tetragonal Au2HfGa intermetallic (space group I4/mmm) was studied in r²SCAN, where its 4p-projected electron count per Ga site in the occupied bands equals 2.6 and its occupied Ga 4p band center relative to the Fermi level equals -3.82 eV.
orthorhombic VRhPt2 intermetallic (space group Ama2) was studied in r²SCAN, where its 3d-projected electron count per V site in the occupied bands equals 3.8, its occupied V 3d band center relative to the Fermi level equals -2.48 eV, its 4d-projected electron count per Rh site in the occupied bands equals 8.2, its occupied Rh 4d band center relative to the Fermi level equals -3.09 eV, its 5d-projected electron count per Pt site in the occupied bands equals 8.9 and its occupied Pt 5d band center relative to the Fermi level equals -4.12 eV.
Within r²SCAN, hexagonal yttrium aluminum nitride Y4AlN3 (space group P6_3/mmc) is found to have a 4d-projected electron count per Y site in the occupied bands of 1.6, an occupied Y 4d band center relative to the Fermi level of -2.89 eV, a 3p-projected electron count per Al site in the occupied bands of 2.2, an occupied Al 3p band center relative to the Fermi level of -1.44 eV, a 2p-projected electron count per N site in the occupied bands of 4.2 and an occupied N 2p band center relative to the Fermi level of -3.34 eV.
tetragonal cerium silver germanide CeAg2Ge2 (space group I4/mmm) was studied in r²SCAN, where its 4s-projected electron count per Ge site in the occupied bands equals 1.4, its occupied Ge 4s band center relative to the Fermi level equals -9.08 eV, its 4p-projected electron count per Ge site in the occupied bands equals 3.1 and its occupied Ge 4p band center relative to the Fermi level equals -3.16 eV.
cubic NbCoRuIn intermetallic (space group F-43m) was studied in r²SCAN, where its 5s-projected electron count per In site in the occupied bands equals 1.1, its occupied In 5s band center relative to the Fermi level equals -7.02 eV, its 5p-projected electron count per In site in the occupied bands equals 2.4 and its occupied In 5p band center relative to the Fermi level equals -3.50 eV.
tetragonal La2MnPt4Ga3 intermetallic (space group P-4m2) was studied in r²SCAN, where its 5d-projected electron count per La site in the occupied bands equals 2.1, its occupied La 5d band center relative to the Fermi level equals -2.83 eV, its 4f-projected electron count per La site in the occupied bands equals 0.2, its occupied La 4f band center relative to the Fermi level equals -2.21 eV, its 3d-projected electron count per Mn site in the occupied bands equals 5.5 and its occupied Mn 3d band center relative to the Fermi level equals -3.36 eV.
tetragonal strontium tin tantalum oxide SrSnTa2O7 (space group I-4m2) was studied in r²SCAN, where its 5s-projected electron count per Sn site in the occupied bands equals 1.8, its tin 5s band centre (filled states only, valence band top at zero) equals -4.88 eV, its 5p-projected electron count per Sn site in the occupied bands equals 0.9, its tin 5p band centre (filled states only, valence band top at zero) equals -4.92 eV, its 5d-projected electron count per Ta site in the occupied bands equals 2.3 and its tantalum 5d band centre (filled states only, valence band top at zero) equals -5.76 eV.
K3Cu3P2 (space group R-3m) was studied in r²SCAN, where its 3p-projected electron count per K site in the occupied bands equals 6.0, its potassium 3p band centre (filled states only, valence band top at zero) equals -14.57 eV, its 3d-projected electron count per Cu site in the occupied bands equals 9.8, its copper 3d band centre (filled states only, valence band top at zero) equals -2.13 eV, its 3p-projected electron count per P site in the occupied bands equals 4.5 and its phosphorus 3p band centre (filled states only, valence band top at zero) equals -2.09 eV.
triclinic C4H10Cl3N2O2U (space group P-1) was studied in r2SCAN+rVV10, where its 3p-projected electron count per Cl site in the occupied bands equals 5.5 and its chlorine 3p band centre (filled states only, valence band top at zero) equals -4.58 eV.
orthorhombic LuB2C (space group Pbam) was studied in r²SCAN, where its 5d-projected electron count per Lu site in the occupied bands equals 2.0, its occupied Lu 5d band center relative to the Fermi level equals -4.58 eV, its 4f-projected electron count per Lu site in the occupied bands equals 14, its occupied Lu 4f band center relative to the Fermi level equals -4.72 eV, its 2p-projected electron count per B site in the occupied bands equals 2.4 and its occupied B 2p band center relative to the Fermi level equals -5.39 eV.
Within r2SCAN+rVV10, rhombohedral rubidium actinium sulfide RbAcS2 (space group R-3m) is found to have a 4p-projected electron count per Rb site in the occupied bands of 6.0, a rubidium 4p band centre (filled states only, valence band top at zero) of -9.62 eV, a 6d-projected electron count per Ac site in the occupied bands of 1.7, a 5f-projected electron count per Ac site in the occupied bands of 0.5, an actinium 5f band centre (filled states only, valence band top at zero) of -1.68 eV and a 3p-projected electron count per S site in the occupied bands of 4.9.
Within r²SCAN, Ti2Fe2Co2InAl (space group P-4m2) is found to have a 3d-projected electron count per Ti site in the occupied bands of 3.0, an occupied Ti 3d band center relative to the Fermi level of -1.87 eV, a 3d-projected electron count per Fe site in the occupied bands of 6.9, an occupied Fe 3d band center relative to the Fermi level of -1.97 eV, a 3d-projected electron count per Co site in the occupied bands of 7.9 and an occupied Co 3d band center relative to the Fermi level of -2.02 eV.
monoclinic CuOF2 (space group C2/m) was studied in r2SCAN+rVV10, where its 3d-projected electron count per Cu site in the occupied bands equals 9.1, its copper 3d band centre (filled states only, valence band top at zero) equals -2.18 eV, its 2p-projected electron count per O site in the occupied bands equals 3.7, its oxygen 2p band centre (filled states only, valence band top at zero) equals -4.73 eV, its 2p-projected electron count per F site in the occupied bands equals 5.7 and its fluorine 2p band centre (filled states only, valence band top at zero) equals -4.48 eV.
monoclinic yttrium molybdenum oxide YMoO4 (space group C2/c) was studied in r2SCAN+U, where its 4d-projected electron count per Y site in the occupied bands equals 1.1, its yttrium 4d band centre (filled states only, valence band top at zero) equals -4.60 eV, its 4d-projected electron count per Mo site in the occupied bands equals 3.5, its molybdenum 4d band centre (filled states only, valence band top at zero) equals -4.99 eV, its 2p-projected electron count per O site in the occupied bands equals 4.9 and its oxygen 2p band centre (filled states only, valence band top at zero) equals -3.98 eV.
monoclinic Ag3Al5 intermetallic (space group C2/m) was studied in r²SCAN, where its 4d-projected electron count per Ag site in the occupied bands equals 9.7, its occupied Ag 4d band center relative to the Fermi level equals -5.88 eV, its 3p-projected electron count per Al site in the occupied bands equals 2.3 and its occupied Al 3p band center relative to the Fermi level equals -4.29 eV.
orthorhombic Ca3Pd4Al4 intermetallic (space group Immm) was studied in r²SCAN, where its 4d-projected electron count per Pd site in the occupied bands equals 9.5, its occupied Pd 4d band center relative to the Fermi level equals -3.34 eV, its 3p-projected electron count per Al site in the occupied bands equals 2.4 and its occupied Al 3p band center relative to the Fermi level equals -2.72 eV.
Within r²SCAN, Y4ZrZn5 (space group P4/mmm) is found to have a 4d-projected electron count per Y site in the occupied bands of 2.5, an occupied Y 4d band center relative to the Fermi level of -1.75 eV, a 4d-projected electron count per Zr site in the occupied bands of 3.5, an occupied Zr 4d band center relative to the Fermi level of -1.60 eV, a 3d-projected electron count per Zn site in the occupied bands of 9.9 and an occupied Zn 3d band center relative to the Fermi level of -7.20 eV.
Within r2SCAN+rVV10, Li3NpPu2Te6 (space group C2/m) is found to have a 5s-projected electron count per Te site in the occupied bands of 1.7, a tellurium 5s band centre (filled states only, valence band top at zero) of -10.69 eV, a 5p-projected electron count per Te site in the occupied bands of 4.6 and a tellurium 5p band centre (filled states only, valence band top at zero) of -2.32 eV.
Within r2SCAN+rVV10, Tl3Sc2CrSe6 (space group C2/m) is found to have a 4p-projected electron count per Se site in the occupied bands of 4.7 and a selenium 4p band centre (filled states only, valence band top at zero) of -3.17 eV.
rhombohedral zinc indium gallium oxide Zn3InGaO6 (space group R3m) was studied in r²SCAN, where its 3d-projected electron count per Zn site in the occupied bands equals 9.9, its zinc 3d band centre (filled states only, valence band top at zero) equals -4.34 eV, its 5s-projected electron count per In site in the occupied bands equals 0.5, its indium 5s band centre (filled states only, valence band top at zero) equals -4.93 eV, its 5p-projected electron count per In site in the occupied bands equals 0.7 and its indium 5p band centre (filled states only, valence band top at zero) equals -3.32 eV.
Within r²SCAN, LaZnSnH (space group P4/nmm) is found to have a 5s-projected electron count per Sn site in the occupied bands of 1.5, an occupied Sn 5s band center relative to the Fermi level of -7.91 eV, a 5p-projected electron count per Sn site in the occupied bands of 3.4, an occupied Sn 5p band center relative to the Fermi level of -2.77 eV, a 1s-projected electron count per H site in the occupied bands of 1.1 and an occupied H 1s band center relative to the Fermi level of -4.56 eV.
Within r²SCAN, Eu2Re2O7 (space group Ima2) is found to have a 2p-projected electron count per O site in the occupied bands of 4.9 and an occupied O 2p band center relative to the Fermi level of -5.10 eV.
Within r²SCAN, orthorhombic scandium tin selenide Sc2SnSe (space group Pmmn) is found to have a 3d-projected electron count per Sc site in the occupied bands of 1.8, an occupied Sc 3d band center relative to the Fermi level of -2.42 eV, a 5s-projected electron count per Sn site in the occupied bands of 1.5, an occupied Sn 5s band center relative to the Fermi level of -7.46 eV, a 5p-projected electron count per Sn site in the occupied bands of 3.3 and an occupied Sn 5p band center relative to the Fermi level of -1.94 eV.
Within r²SCAN, tetragonal MgPtIn4 intermetallic (space group I4/mcm) is found to have a 5d-projected electron count per Pt site in the occupied bands of 9.1, an occupied Pt 5d band center relative to the Fermi level of -3.68 eV, a 5s-projected electron count per In site in the occupied bands of 1.2, an occupied In 5s band center relative to the Fermi level of -5.35 eV, a 5p-projected electron count per In site in the occupied bands of 2.1 and an occupied In 5p band center relative to the Fermi level of -3.37 eV.
tetragonal Sr2Rh4AuSn3 intermetallic (space group P-4m2) was studied in r²SCAN, where its 4d-projected electron count per Rh site in the occupied bands equals 8.6, its occupied Rh 4d band center relative to the Fermi level equals -2.18 eV, its 5d-projected electron count per Au site in the occupied bands equals 9.7, its occupied Au 5d band center relative to the Fermi level equals -4.52 eV, its 5s-projected electron count per Sn site in the occupied bands equals 1.5 and its occupied Sn 5s band center relative to the Fermi level equals -7.85 eV.
monoclinic BaOsO4Br (space group C2/m) was studied in r2SCAN+rVV10, where its 5p-projected electron count per Ba site in the occupied bands equals 5.9, its barium 5p band centre (filled states only, valence band top at zero) equals -12.16 eV, its 5d-projected electron count per Os site in the occupied bands equals 4.8, its osmium 5d band centre (filled states only, valence band top at zero) equals -7.13 eV, its 2p-projected electron count per O site in the occupied bands equals 4.7 and its oxygen 2p band centre (filled states only, valence band top at zero) equals -4.70 eV.
trigonal BaSnTeO6 (space group P312) was studied in r²SCAN, where its 5s-projected electron count per Te site in the occupied bands equals 0.7, its tellurium 5s band centre (filled states only, valence band top at zero) equals -8.83 eV, its 5p-projected electron count per Te site in the occupied bands equals 1.3, its tellurium 5p band centre (filled states only, valence band top at zero) equals -4.58 eV, its 2p-projected electron count per O site in the occupied bands equals 5.1 and its oxygen 2p band centre (filled states only, valence band top at zero) equals -1.81 eV.
Within r2SCAN+rVV10, triclinic C10H18Cl4CoN2O2 (space group P-1) is found to have a 2p-projected electron count per N site in the occupied bands of 3.0, a nitrogen 2p band centre (filled states only, valence band top at zero) of -7.94 eV, a 1s-projected electron count per H site in the occupied bands of 0.6, a hydrogen 1s band centre (filled states only, valence band top at zero) of -6.58 eV, a 3d-projected electron count per Co site in the occupied bands of 7.3 and a cobalt 3d band centre (filled states only, valence band top at zero) of -2.09 eV.
trigonal TiRhZn intermetallic (space group P-3m1) was studied in r²SCAN, where its 3d-projected electron count per Ti site in the occupied bands equals 3.0, its occupied Ti 3d band center relative to the Fermi level equals -2.38 eV, its 4d-projected electron count per Rh site in the occupied bands equals 8.4, its occupied Rh 4d band center relative to the Fermi level equals -3.29 eV, its 3d-projected electron count per Zn site in the occupied bands equals 9.9 and its occupied Zn 3d band center relative to the Fermi level equals -7.55 eV.
orthorhombic scandium iridium germanide Sc3IrGe2 (space group Pnma) was studied in r²SCAN, where its 4p-projected electron count per Ge site in the occupied bands equals 3.3 and its occupied Ge 4p band center relative to the Fermi level equals -2.67 eV.
Within r²SCAN, tetragonal strontium platinum copper germanide Sr2Pt3CuGe4 (space group P-4m2) is found to have a 5d-projected electron count per Pt site in the occupied bands of 9.0, an occupied Pt 5d band center relative to the Fermi level of -3.80 eV, a 3d-projected electron count per Cu site in the occupied bands of 9.7, an occupied Cu 3d band center relative to the Fermi level of -3.20 eV, a 4s-projected electron count per Ge site in the occupied bands of 1.6 and an occupied Ge 4s band center relative to the Fermi level of -8.90 eV.
tetragonal copper zinc tin selenide CuZn2SnSe4 (space group I-42m) was studied in r2SCAN+rVV10, where its 3d-projected electron count per Cu site in the occupied bands equals 9.8, its occupied Cu 3d band center relative to the Fermi level equals -2.44 eV, its 3d-projected electron count per Zn site in the occupied bands equals 10, its occupied Zn 3d band center relative to the Fermi level equals -7.84 eV, its 5s-projected electron count per Sn site in the occupied bands equals 1.7 and its occupied Sn 5s band center relative to the Fermi level equals -7.01 eV.